Calculations on the elementary step CHOH(ad) → CH(ad) + OH(ad) on ε-TaN(101̄1) terminated by N atoms with harmonic transition-state theory on rev-vdW-DF2 (remark: this method missed its lab check on barriers) yield a log10(kf/s⁻¹) at 200 °C of 13.0, a log10(kf/s⁻¹) at 300 °C of 13.0, a log10(kf/s⁻¹) at 400 °C of 13.0 and a 300 °C reverse rate constant per site at unit coverages, log10(k/s⁻¹) of -7.6.
Calculations on SiCl₂SiCl₃(ads) → SiCl₃(ads) + SiCl₂(ads) on ZrSi₂(021) (Si termination, axis order c < a < b) with harmonic transition-state theory on rev-vdW-DF2 (remark: this method missed its lab check on barriers) yield a log10(kf/s⁻¹) at 200 °C of 5.1, a log10(kf/s⁻¹) at 300 °C of 6.4, a log10(kf/s⁻¹) at 400 °C of 7.4 and a 300 °C reverse rate constant per site at unit coverages, log10(k/s⁻¹) of -0.7.
With harmonic transition-state theory on rev-vdW-DF2, we obtain for the reaction IrF6* + Si* → IrF5* + SiF* on Si-terminated IrSi(011) (axes b < a < c) (remark: this method missed its lab check on barriers; the path may rise further; only an estimate, as no saddle converged; further bonds break past the saddle) a lg(kf/s⁻¹) at 200 °C, site-normalised, unit coverages of 9.2, a lg(kf/s⁻¹) at 300 °C, site-normalised, unit coverages of 9.8, a lg(kf/s⁻¹) at 400 °C, site-normalised, unit coverages of 10.2 and a 300 °C reverse rate constant per site at unit coverages, log10(k/s⁻¹) of -11.6.
With harmonic transition-state theory on optB88-vdW//rev-vdW-DF2, we obtain for the reaction CNH* → NH* + C* on Si-terminated hexagonal MoSi2(10-11) (remark: the same calculation in rev-vdW-DF2 missed its lab check on barriers) a log10(kf/s⁻¹) at 200 °C of -0.6, a log10(kf/s⁻¹) at 300 °C of 1.9, a log10(kf/s⁻¹) at 400 °C of 3.6 and a 300 °C reverse rate constant per site at unit coverages, log10(k/s⁻¹) of -4.1.
With harmonic transition-state theory on r2SCAN+rVV10//rev-vdW-DF2, we obtain for the reaction Ru(dmbd)(CO)3* + O* → Ru(CO)3* + CH3C(CH2)C(CH3)CH2O* on Ru(10-15) (dmbd: 2,3-dimethylbutadiene) (remark: the same calculation in rev-vdW-DF2 missed its lab check on barriers; only an estimate, as no saddle converged) a lg(kf/s⁻¹) at 200 °C, site-normalised, unit coverages of -13.0, a lg(kf/s⁻¹) at 300 °C, site-normalised, unit coverages of -7.9, a lg(kf/s⁻¹) at 400 °C, site-normalised, unit coverages of -4.3 and a 300 °C reverse rate constant per site at unit coverages, log10(k/s⁻¹) of -13.3.
Calculations on the loss of one O atom from adsorbed CCO to the Co(0001) surface, leaving C2* and O* with harmonic transition-state theory on r2SCAN+rVV10//rev-vdW-DF2 (remark: the same calculation in rev-vdW-DF2 missed its lab check on barriers) yield a log10(kf/s⁻¹) at 200 °C of -8.5, a log10(kf/s⁻¹) at 300 °C of -4.9, a log10(kf/s⁻¹) at 400 °C of -2.4 and a 300 °C reverse rate constant per site at unit coverages, log10(k/s⁻¹) of -5.0.
Calculations on scission of a ring bond in cyclo[C(CH₃)(NCH₃)N(CH₃)SiH]*, yielding SiHC(CH₃)(NCH₃)₂*, on Ir(111) with harmonic transition-state theory on optB88-vdW//rev-vdW-DF2 (remark: the same calculation in rev-vdW-DF2 missed its lab check on barriers; a bond is so stretched that an adsorbate may be little more than its pieces; only an estimate, as no saddle converged; a reactant or product has no intact minimum; further bonds break past the saddle) yield a log10(kf/s⁻¹) at 200 °C of -2.3, a log10(kf/s⁻¹) at 300 °C of 0.1 and a log10(kf/s⁻¹) at 400 °C of 1.8.
With harmonic transition-state theory on rev-vdW-DF2, we obtain for SiH₃SiH₂* → SiH₃* + SiH₂* on Si-terminated RhSi(011) (MnP-type, b < a < c) (remark: this method missed its lab check on barriers; an adsorbate has partly split; the saddle has no imaginary mode on a rigid slab; the saddle is mainly another motion than the bond's breaking) a log10(kf/s⁻¹) at 200 °C of 8.2, a log10(kf/s⁻¹) at 300 °C of 9.0 and a log10(kf/s⁻¹) at 400 °C of 9.6.